transition-state theory on RPBE with PBEsol's prefactor gives Ti/V(110), single adatom at a close-packed step (remark: the same calculation in r2SCAN+rVV10 missed its lab check on barriers; only a scale, as the barrier is under 3 kT) an intralayer hop rate per path on the terrace, 100 °C of 2.4e+11 s⁻¹, an intralayer hop rate per path on the terrace, 250 °C of 5.2e+11 s⁻¹ and an intralayer hop rate per path on the terrace, 400 °C of 8e+11 s⁻¹.